First-principles data

1. Al3Hf in I4/mmm, isolated 0.47 nm thick (112) slab, D022-type, 2 atomic planes: PBEsol on rescaled r2SCAN geometries density of states at the Fermi level 0.284 states/(eV atom)
2. TaN in Fm-3m, free-standing 2.2 nm thick (100) film, 10 atomic layers: PBEsol + non-self-consistent spin-orbit coupling on rescaled r2SCAN geometries density of states at the Fermi level 0.346 states/(eV atom)
3. OsSi in Pm-3m, free-standing 1.52 nm diameter [100] nanowire, 42 atoms per repeat, as Os21Si21: r2SCAN density of states at the Fermi level 0.402 states/(eV atom)
4. TiSi2 in Fddd, free-standing 1.24 nm thick (010) film, with a the shortest axis and c the longest, 18 atomic layers, both faces Si-terminated and cut 0.72 Å above the next Ti layer, with 4.9 F atoms/nm² adsorbed in an ordered layer on the top face: PBEsol on rescaled r2SCAN geometries density of states at the Fermi energy per conductor atom 0.437 states/(eV atom)
5. CuAl2 (copper dialuminide) in I4/mcm, Ar randomly substituted for Al, Al-site fraction 9%, overall site fraction 6.2/100: LDA on PBEsol geometries (remark: the lattice partly rebuilt itself on relaxing; a cell changed shape, which a film might not allow; not fully relaxed) density of states at the Fermi level 0.32 states/(eV atom)
6. Ru2Al3 in I4/mmm, Ru randomly substituted for Al, starting from ferromagnetic order, with defects on 5% of aluminum positions, or 3.0 out of 100 sites in the crystal: r2SCAN on PBEsol geometries (remark: this functional tends to overestimate metals' moments; relaxed without spin) density of states at the Fermi level 0.33 states/(eV atom)
7. Ru (ruthenium) in P63/mmc, Mo randomly substituted for Ru, 3.1 defects per 100 lattice sites: r2SCAN on PBEsol geometries density of states at the Fermi level 0.79 states/(eV atom)
8. Co2Si (dicobalt silicide) in Pnma, oxygen atoms inserted at random interstitial positions, 12.0 per 100 host sites, ferromagnetic initial configuration: PBEsol (remark: any ferromagnetism of this host is weak, and may not be real) density of states at the Fermi level 0.76 states/(eV atom)
9. NbAs (niobium arsenide) in I41md, isolated 0.68 nm thick (112) slab, 6 atomic planes, different top and bottom terminations (top: Nb), ordered array of 3.2 H adatoms per nm² on the upper surface: r2SCAN (remark: magnetic here, unlike the bulk, perhaps spuriously; functionals differ widely on its moments) density of states at the Fermi level (per atom of the conductor, broadened, with the Fermi level inside its gap) 0.0726 states/(eV atom)
10. amorphous Ni72Al18C10, melt-quenched, begun with parallel moments: PBEsol (remark: some light atoms bonded to each other; a learned potential made the glass) density of states at the Fermi level 0.71 states/(eV atom)
11. Cu in Fm-3m, free-standing 1.07 nm thick (100) film, 6 atomic layers, with 7.8 N atoms/nm² adsorbed in an ordered layer on the top face: r2SCAN (remark: the adsorbed layer is unstable against desorbing as molecules) density of states at the Fermi energy per conductor atom 0.259 states/(eV atom)
12. RhAl in Pm-3m, randomly placed Ti atoms on Al sites, 6.1 per 100 lattice sites, or 12% of the Al sites: LDA on PBEsol geometries density of states at the Fermi level 0.40 states/(eV atom)
13. NiSi2 (nickel disilicide) in Fm-3m, Cu randomly substituted for Si, Si-site fraction 18%, overall site fraction 12.1/100: r2SCAN on PBEsol geometries density of states at the Fermi level 0.29 states/(eV atom)
14. CoSi in P213, randomly placed interstitial O atoms, 3.1 per 100 lattice sites, begun with parallel moments: PBEsol density of states at the Fermi level 0.26 states/(eV atom)
15. Pd2Al3 in P-3m1, free-standing 0.74 nm diameter [10-10] nanowire, 20 atoms per repeat, as Al12Pd8: r2SCAN (remark: partly reconstructed from the ideal cut; a lower structure may have been missed) density of states at the Fermi level 0.497 states/(eV atom)
16. Nb3Al (triniobium aluminide) in Pm-3n, isolated [100] wire in vacuum, 0.59 nm in diameter,, 8-atom Al2Nb6 repeat unit: RPBE on rescaled r2SCAN geometries (remark: functionals differ widely on its moments) density of states at the Fermi level 1.19 states/(eV atom)
17. Co (cobalt) in P63/mmc, isolated [10-10] wire in vacuum, 1.19 nm in diameter,, 46 atoms per unit cell: r2SCAN on rescaled PBEsol geometries (remark: a lower magnetic state may have been missed) density of states at the Fermi level 0.774 states/(eV atom)
18. Ti (titanium) in P63/mmc, isolated [10-10] wire in vacuum, 0.42 nm in diameter,, 4 atoms per unit cell: RPBE on rescaled r2SCAN geometries density of states at the Fermi level 1.91 states/(eV atom)
19. IrSi (iridium monosilicide) in Pnma, isolated 1.25 nm thick (101) slab, slab of 18 atomic layers cleaved to leave Ir 0.21 Å above the underlying Si plane on each face: r2SCAN (remark: magnetic here, unlike the bulk, perhaps spuriously; functionals differ widely on its moments) density of states at the Fermi level 0.399 states/(eV atom)
20. Ta in Im-3m, randomly placed Sb atoms on Ta sites, 3.0 per 100 lattice sites: PBEsol density of states at the Fermi level 1.2 states/(eV atom)
21. AuAl2 (purple plague) in Fm-3m, isolated [110] wire in vacuum, 0.47 nm in diameter,, 4-atom Al3Au repeat unit: PBEsol on rescaled r2SCAN geometries (remark: partly reconstructed from the ideal cut) density of states at the Fermi level 0.464 states/(eV atom)
22. Zr3Al in Pm-3m, site-exchange disorder, degree of long-range order η = 0.00, 1 for perfect order, 0 for a random alloy: LDA on PBEsol geometries (remark: a cell changed shape, which a film might not allow) density of states at the Fermi level 1.1 states/(eV atom), excess energy per atom over the defect-free crystal 0.151 eV atom⁻¹
23. HfN (hafnium nitride) in Fm-3m, isolated [100] wire in vacuum, 0.76 nm in diameter,, 18-atom Hf9N9 repeat unit: r2SCAN density of states at the Fermi level 0.530 states/(eV atom)
24. W2N (ditungsten nitride) in I41/amd, isolated [100] wire in vacuum, 0.46 nm in diameter,, 6-atom W4N2 repeat unit: r2SCAN (remark: magnetic here, unlike the bulk, perhaps spuriously; another spin state competes) density of states at the Fermi level 0.429 states/(eV atom)